Simulation summary

Calculations on the reaction Hf-O-H* + SiCl4 → Hf-O-SiCl3* + HCl (next cycle's ligand exchange; following O-H* + HfCl4 → O-HfCl3* + HCl and then O-HfCl3* + H2O → O-HfCl2(OH)* + HCl and then O-HfCl2(OH)* + H2O → O-HfCl(OH)2* + HCl and then O-HfCl(OH)2* + H2O → O-Hf(OH)3* + HCl; the grafted Hf is bonded to one O and one OH of the surface) on silanol-terminated SiO2(101) in the α-cristobalite structure, α_OH = 4.9 OH/nm² (single silanols only) (1.63 nm² cell) with transition-state theory on rev-vdW-DF2//r2SCAN+rVV10 (remark: r2SCAN+rVV10 missed its lab check on barriers) yield a decadic logarithm of the kinetic constant in 1/s for an intermediate crossing the barrier at 300 °C of 5.3 and a decadic logarithm of the kinetic constant in 1/s for an intermediate crossing the barrier at 400 °C of 6.3.

Calculations on the reaction Si-H* + Hf(NEtMe)4 → Si-Hf(NEtMe)3* + HNEtMe (ligand exchange on a hydrogen-ended surface) on dimerized Si(100)-(2×1), θ(H) = 1 ML, one H on every dimer atom (1.18 nm² cell) with transition-state theory on ωB97M-V//r2SCAN+rVV10 (remark: not checked against measurements; a lower path may exist; crowded by its periodic images; the products lie above the transition state) yield a lg(k/s⁻¹), adsorbed state → TS, at 100 °C of 1.4, a lg(k/s⁻¹), adsorbed state → TS, at 200 °C of 3.8, a lg(k/s⁻¹), adsorbed state → TS, at 300 °C of 5.4 and a lg(k/s⁻¹), adsorbed state → TS, at 400 °C of 6.5.

With transition-state theory on HSE06-D3(BJ)//r2SCAN+rVV10, we obtain for the reaction Si3H8(g) → SiH(SiH3)2* + H* (dissociative adsorption; SiH(SiH3)2 goes to the Ge atom and H to the Si atom) at neighbouring atoms of two dimers in one row (bare Si and bare Ge) on adsorbate-free Si(001)-(2×1) (2.36 nm² cell) (remark: r2SCAN+rVV10 missed its lab check on barriers; a state with two lone dangling bonds may have a lower, spin-polarized form) a lg(k/s⁻¹), adsorbed state → TS, at 800 °C of 9.9 and a lg(k/s⁻¹), adsorbed state → TS, at 1000 °C of 10.3.